Simulation summary

Crystal	Space group	Case	Theory	Remark	top zone-centre optical mode [cm-1]
C3 Hf1 Zr2	P3m1, trigonal	+0.8% biaxial strain in the (0001) plane	HSE06	without LO-TO splitting	681
HfRh2Cu	P4/mmm	-	PBEsol	without LO-TO splitting	218
calcium peroxide	Pa-3, cubic	-	LDA	without LO-TO splitting	923
scandium niobate	P21/c, monoclinic	-	r2SCAN+D3(BJ)-ATM	without LO-TO splitting	840
ordered Mg0.25Hg0.25Zn0.5Te	P3m1, trigonal	-3% biaxial strain in the (0001) plane	HSE06	without LO-TO splitting	287
Ga1 In5 P4 Sb2	C222, orthorhombic	+1% uniaxial strain along [010]	MACE-MPA-0 (machine-learned potential)	without LO-TO splitting	305
MgB2GeN4	I-42m	at 8 GPa	r2SCAN	without LO-TO splitting	965
O1 Sc2 Ti6	P-3m1, trigonal	-	PBEsol	without LO-TO splitting	480